Calculated properties

Formula & System & Theory & Remark & Result \\
\hline
amorphous phase of In-Ga-Zn-O with 1:4:1 cation stoichiometry & O atom (bonded to 2 In and 1 Ga at 1.84 to 2.24 Å), sample 1, generated by quenching, no defect introduced & r²SCAN with semicore states & such values missed their lab check; a learned potential made the glass & electric quadrupole coupling constant C_Q of the O-17 nucleus 5.40 MHz \\
low-density a-InGaZnO$_{4}$ (ρ = 5.53 g/cm³) & O atom (bonded to 1 In, 2 Ga and 1 Zn at 1.90 to 2.19 Å), sample 2, generated by quenching, no defect introduced & r²SCAN with semicore states & such values missed their lab check; a learned potential made the glass & electric quadrupole coupling constant C_Q of the O-17 nucleus 3.28 MHz \\
amorphous phase of In-Ga-Zn-O with 3:1:2 cation stoichiometry & O atom (bonded to 3 In at 2.10 to 2.22 Å), sample 5, generated by quenching, no defect introduced & r²SCAN & such values missed their lab check; a learned potential made the glass & electric quadrupole coupling constant C_Q of the O-17 nucleus 5.65 MHz; η$_{Q}$ 0.50 \\
a-InGaO (In:Ga = 1:5) & O atom (bonded to 3 Ga at 1.84 to 2.00 Å), sample 2, generated by quenching, no defect introduced & LAK on r²SCAN geometries & such values missed their lab check; a learned potential made the glass; the sign means little, as η is near 1 & electric quadrupole coupling constant C_Q of the O-17 nucleus -3.53 MHz \\
amorphous In-Ga-Zn oxide (In:Ga:Zn = 1:3:2) & O atom (bonded to 3 Ga at 1.83 to 1.96 Å), defect-free, quenched sample 1 & LAK on r²SCAN geometries & such values missed their lab check; a learned potential made the glass & electric quadrupole coupling constant C_Q of the O-17 nucleus 4.05 MHz \\
amorphous In-Ga-Zn oxide (In:Ga:Zn = 1:1:2) & O atom (bonded to 1 In, 1 Ga and 2 Zn; 2.88 Å from the defect) at an O vacancy holding one H (charge +1; as H on metal; the missing O was bonded to 1 In, 1 Ga and 2 Zn; nearest metals Zn at 2.0 Å, Zn at 2.0 Å, In at 2.2 Å, Ga at 2.5 Å and Zn at 3.4 Å) & HSE06 on r²SCAN geometries & such values missed their lab check; a learned potential made the glass & electric quadrupole coupling constant C_Q of the O-17 nucleus -2.70 MHz \\
a-InZnO (In:Zn = 5:1) & O atom (bonded to 4 In; 3.11 Å from the defect) at an O vacancy (charge 0; the missing O was bonded to 3 In and 1 Zn; nearest metals In at 1.8 Å, Zn at 2.4 Å, In at 2.6 Å, In at 2.7 Å and In at 3.0 Å) & LAK on r²SCAN geometries & such values missed their lab check; a learned potential made the glass; it may ionize in a larger cell & electric quadrupole coupling constant C_Q of the O-17 nucleus 1.21 MHz \\
a-InGaO (In:Ga = 1:1) & O atom (bonded to 3 In and 1 Ga; 2.54 Å from the defect) at an O vacancy holding one H (charge +1; as H on metal; the missing O was bonded to 1 In and 3 Ga; nearest metals Ga at 1.8 Å, In at 2.0 Å, Ga at 2.5 Å, Ga at 2.7 Å and Ga at 3.0 Å) & HSE06 on r²SCAN geometries & such values missed their lab check; a learned potential made the glass & electric quadrupole coupling constant C_Q of the O-17 nucleus -2.65 MHz \\
amorphous phase of In-Ga-Zn-O with 2:1:3 cation stoichiometry & O atom (bonded to 3 In and 1 Zn; to 4 In without the defect; 3.65 Å from the defect) at interstitial H (charge -1; as a hydroxyl; nearest metals In at 2.5 Å, Zn at 2.7 Å, In at 2.8 Å, In at 2.8 Å and In at 3.1 Å) & LAK on r²SCAN geometries & such values missed their lab check; a learned potential made the glass; it may ionize in a larger cell; metals trap two of the electrons, and in HSE06 such forms are almost never as stable as charge +1; includes a lasting rearrangement of the glass & electric quadrupole coupling constant C_Q of the O-17 nucleus 1.65 MHz \\
amorphous phase of In-Ga-Zn-O with 3:1:1 cation stoichiometry & O atom (bonded to 1 In and 3 Zn at 1.92 to 2.15 Å), sample 1, generated by quenching, no defect introduced & LAK on r²SCAN geometries & such values missed their lab check; a learned potential made the glass & electric quadrupole coupling constant C_Q of the O-17 nucleus -3.30 MHz \\
amorphous phase of In-Ga-Zn-O with 2:1:1 cation stoichiometry & O atom (bonded to 3 In and 1 Ga; 2.99 Å from the defect) at an O vacancy (charge 0; the missing O was bonded to 3 In and 1 Zn; nearest metals Zn at 1.7 Å, In at 2.1 Å, In at 2.1 Å, In at 2.6 Å and In at 3.5 Å) & r²SCAN & such values missed their lab check; a learned potential made the glass & electric quadrupole coupling constant C_Q of the O-17 nucleus -2.76 MHz; η$_{Q}$ 0.87 \\
amorphous phase of In-Ga-Zn-O with 4:2:3 cation stoichiometry & O atom (bonded to 2 In and 1 Zn; 3.32 Å from the defect) at an O vacancy (charge +2; the missing O was bonded to 4 In; nearest metals In at 2.3 Å, In at 2.3 Å, In at 2.6 Å, In at 2.6 Å and In at 3.3 Å) & HSE06 on r²SCAN geometries & such values missed their lab check; a learned potential made the glass & electric quadrupole coupling constant C_Q of the O-17 nucleus 6.09 MHz \\
amorphous In-Ga-Zn oxide (In:Ga:Zn = 5:1:3) & O atom (bonded to 2 In, 1 Ga and 1 Zn at 1.85 to 2.23 Å), defect-free, quenched sample 1 & LAK on r²SCAN geometries & such values missed their lab check; a learned potential made the glass & electric quadrupole coupling constant C_Q of the O-17 nucleus 2.77 MHz \\
amorphous phase of In-Ga-Zn-O with 1:2:1 cation stoichiometry & O atom (bonded to 3 Ga; 2.61 Å from the defect) at interstitial H (charge +1; as a hydroxyl; nearest metals Ga at 2.3 Å, Zn at 2.4 Å, Ga at 2.5 Å, Zn at 2.7 Å and Ga at 2.9 Å) & HSE06 on r²SCAN geometries & such values missed their lab check; a learned potential made the glass & electric quadrupole coupling constant C_Q of the O-17 nucleus 6.14 MHz \\
amorphous phase of In-Ga-Zn-O with 1:3:6 cation stoichiometry & O atom (bonded to 1 In, 1 Ga and 2 Zn; 2.56 Å from the defect) at an O vacancy holding one H (charge -1; as H on metal; the missing O was bonded to 1 Ga and 2 Zn; nearest metals Ga at 1.5 Å, Zn at 1.7 Å, Zn at 1.8 Å, Zn at 2.7 Å and Ga at 3.3 Å) & HSE06 on r²SCAN geometries & such values missed their lab check; a learned potential made the glass; metals trap two of the electrons, and in HSE06 such forms are almost never as stable as charge +1 & electric quadrupole coupling constant C_Q of the O-17 nucleus -2.75 MHz \\
amorphous phase of In-Ga-Zn-O with 2:2:1 cation stoichiometry & O atom (bonded to 3 In; to 3 In and 1 Zn without the defect; 3.21 Å from the defect) at interstitial H (charge +1; as a hydroxyl; nearest metals Zn at 2.5 Å, Zn at 2.7 Å, Ga at 2.8 Å, In at 2.8 Å and In at 2.9 Å) & HSE06 on r²SCAN geometries & such values missed their lab check; a learned potential made the glass & electric quadrupole coupling constant C_Q of the O-17 nucleus 4.66 MHz \\
amorphous Ga$_{2}$O$_{3}$ (a-Ga$_{2}$O$_{3}$) & O atom (bonded to 3 Ga; 2.40 Å from the defect) at interstitial H (charge -1; as H on metal; nearest metals Ga at 1.5 Å, Ga at 2.9 Å, Ga at 2.9 Å, Ga at 3.0 Å and Ga at 3.3 Å) & HSE06 on r²SCAN geometries & such values missed their lab check; a learned potential made the glass; usually not the lowest form at this charge & electric quadrupole coupling constant C_Q of the O-17 nucleus 5.86 MHz \\
amorphous In$_{2}$O$_{3}$ (a-In$_{2}$O$_{3}$) & O atom (bonded to 4 In; 3.41 Å from the defect) at interstitial H (charge -1; as a hydroxyl; nearest metals In at 2.6 Å, In at 2.7 Å, In at 2.7 Å, In at 3.2 Å and In at 3.2 Å) & HSE06 on r²SCAN geometries & such values missed their lab check; a learned potential made the glass; it may ionize in a larger cell; metals trap two of the electrons, and in HSE06 such forms are almost never as stable as charge +1; includes a lasting rearrangement of the glass; the sign means little, as η is near 1 & electric quadrupole coupling constant C_Q of the O-17 nucleus 1.91 MHz \\
a-InGaO (In:Ga = 3:1) & O atom (bonded to 1 In and 2 Ga at 1.82 to 2.15 Å) (the lower in coupling of 2 such), sample 4, generated by quenching, no defect introduced & LAK on r²SCAN geometries & such values missed their lab check; a learned potential made the glass & electric quadrupole coupling constant C_Q of the O-17 nucleus -5.13 MHz \\
amorphous phase of In-Ga-Zn-O with 5:1:6 cation stoichiometry & O atom (bonded to 4 Zn; 3.30 Å from the defect) at an O vacancy (charge +2; the missing O was bonded to 2 In and 2 Zn; nearest metals In at 2.5 Å, Zn at 2.6 Å, Zn at 2.6 Å, Zn at 2.6 Å and In at 2.7 Å) & LAK on r²SCAN geometries & such values missed their lab check; a learned potential made the glass; the sign means little, as η is near 1 & electric quadrupole coupling constant C_Q of the O-17 nucleus -2.35 MHz \\
a-InZnO (In:Zn = 1:1) & O atom (bonded to 3 In and 1 Zn at 2.07 to 2.23 Å), sample 4, generated by quenching, no defect introduced & HSE06 on r²SCAN geometries & such values missed their lab check; a learned potential made the glass & electric quadrupole coupling constant C_Q of the O-17 nucleus 3.35 MHz \\
a-GaZnO (Ga:Zn = 1:1) & O atom (bonded to 2 Ga and 1 Zn; 3.08 Å from the defect) at an O vacancy (charge +2; the missing O was bonded to 2 Ga and 1 Zn; nearest metals Zn at 2.7 Å, Ga at 2.7 Å, Ga at 3.1 Å, Zn at 3.7 Å and Ga at 3.8 Å) & r²SCAN & such values missed their lab check; a learned potential made the glass & electric quadrupole coupling constant C_Q of the O-17 nucleus 4.45 MHz; η$_{Q}$ 0.55 \\